Simulation summary

| Formula | Space group | Theory | Density ρ [g/cm³] | Cohesive energy (E_coh) [eV/atom] | D(E_F) [per eV per atom] |
|---|---|---|---|---|---|
| CuSnP | No. 62 | r2SCAN+rVV10 | 5.83 | 3.73 | 0.036 |